First-principles data

crystal, space group, case, theory, remark, result, observed
SrGaTlS4, "P4/nbm, No. 125", -, r2SCAN0, -, V/N 24.8 Å³/atom, -
CsSrTlCl6, P312, -, DFT (r2SCAN), -, unit-cell edge length a 7.238 angstrom; lattice constant c 7.562 angstrom; ρ 3.086 g/cc; average nearest-neighbor distance 2.748 angstrom, -
Hf2ZrCN2, "P3m1, No. 156", "+3% strain along [11-20], no Poisson relaxation", DFT (r2SCAN), -, DOS near E_F (about ±0.2 eV) 0.262 states/eV per atom; total energy per atom referenced to zero strain 15.73 meV per atom; σ_uniaxial (tensile > 0) 13.47 GPa, -
HfSn2SiO8, "Cmm2, No. 35", -, PET-OMAD-S (machine-learned potential), without LO-TO splitting, highest-frequency Γ mode without LO–TO splitting 795 cm⁻¹, -
Fe7Ga, "Fm-3m, No. 225", -, DFT (LDA), -, magnetic moment per atom 1.97 Bohr magnetons per atom, -
Nb5Ag, "P4/mmm, No. 123", in the Nb5Cu lattice, PET-OMat-S (machine-learned potential), -, lowest zone-centre optic mode frequency (negative when imaginary) 70.23 cm⁻¹, -
Cd6S3Se2Te, "P-4m2, No. 115", -, PET-OMat-S (machine-learned potential), -, ΔE_f -0.59 eV atom⁻¹, -
ordered HgS0.75Se0.25, "P3m1, No. 156", -, DFT (r2SCAN), -, ρ 7.543 g/cc; average nearest-neighbor distance 2.581 angstrom; unit-cell edge length a 4.235 angstrom; lattice constant c 13.86 angstrom; average distance from the Hg site to its 4 nearest neighbors 2.596 angstrom, -
Sc2NbGaC, "P4/mmm, No. 123", -, DFT (LDA), -, V/N 16.0 Å³/atom, -
WHfVO6, P312, -, DFT (LDA), not the ground state, magnetic moment per atom 0.28 Bohr magnetons per atom, -
YHfAs, "P4/nmm, No. 129", -, DFT (PBEsol), -, bulk modulus 104 GPa, -
K2TlAsCl6, "R3, No. 146", -, r2SCAN+D4, -, static dielectric constant 29.4, -
L10 MnAl, -, -1.6% (110) biaxial strain, hybrid DFT (HSE06), -, DOS near E_F (about ±0.2 eV) 0.326 states/eV per atom; spin polarisation of the electronic states near the Fermi level -43.20 %; largest local magnetic moment (spin contribution) 3.882 μ_B, "unstrained MnAl (τ, P4/mmm): ordered moment = 1.94 μB (for Mn)"
PbZn3TeSe3, Pm, -, AM05, -, V/N 26.7 Å³/atom, -
SrGaN, "P4/nmm, No. 129", uniaxially strained by -3% along [100], DFT (PBEsol), -, DOS near E_F (about ±0.2 eV) 0.177 states/eV per atom; total energy per atom referenced to zero strain 4.718 meV per atom; σ_uniaxial (tensile > 0) -2.860 GPa, -
CuF3, C2/m, -2.4% biaxial strain in the (001) plane, rVV10, -, largest local magnetic moment (spin contribution) 1.102 μ_B; total energy per atom referenced to zero strain 5.907 meV per atom; average in-plane stress (σ_xx + σ_yy)/2 (tensile > 0) -3.219 GPa, -